When AgGe2Te3 (space group C2/m) is calculated with r2SCAN meta-GGA, the formation energy is -0.01 eV atom⁻¹. When Zn on Sn's site in ZnIn2SnO6 (space group R3) is calculated with r2SCAN, against HSE06's band edges, the donor ionization energy is 2.45 eV, the acceptor transition level relative to the valence band maximum is 1.44 eV and the depth ΔE of the deepest defect level from the closer of Ec and Ev is 1.44 eV. We ran r2SCAN meta-GGA on iron cobalt silicide (Fe6CoSi) (space group R-3m) and found that its compression modulus is 183 GPa. When Sb2S (space group P21/m) is calculated with HSE06 hybrid DFT, the theoretical band gap is 0.00 eV. When hafnium cobalt silicide (HfCo3Si2) (space group Pmmn) is calculated with r2SCAN meta-GGA, the cell volume per atom is 12.6 Å³/atom. When the (11-21) face of intermetallic DyPdPb (space group P-62m) is calculated with RPBE, the hydrogen adsorption energy calculated with the RPBE functional is -0.45 eV. We ran r2SCAN, against HSE06's band edges on Fe on the Si site in Cd2SnSiP4 (space group I-4) and found that its donor ionization energy is 1.61 eV, its acceptor transition level relative to the valence band maximum is 0.65 eV and its depth ΔE of the deepest defect level from the closer of Ec and Ev is 0.65 eV. When Fe5(PO4)4 (space group P-1) is calculated with r2SCAN meta-GGA, the magnetization M is 0.00 μB/atom.